Simulation summary

Within DFT-r2SCAN, a (10-10)-oriented surface of AlB2-type ZrB2 (a half-occupied layer of Zr termination above B) is found to have a vertical relaxation of surface zirconium (negative towards the centre of the slab) of -0.08 angstrom. A Bi-on-N antisite (BiN) in antiperovskite Mg3BiN was studied in r2SCAN with HSE06 band edges, where its trap level Et − Ev (+1/0) equals 0.23 eV and its trap depth Ec − Et (+1/0) equals 1.03 eV. Ag2CdSnTe4 (I-42m) was studied in r2SCAN+rVV10, where its E_f equals -0.22 eV/atom. Within DFT-HSE06, Li incorporated on the Zn sublattice (LiZn) in tetragonal ZnGa2Se4 (#111) (remark: further charges may be stable) is found to have a trap level Et − Ev (0/−1) of 0.41 eV and a trap depth Ec − Et (0/−1) of 1.77 eV.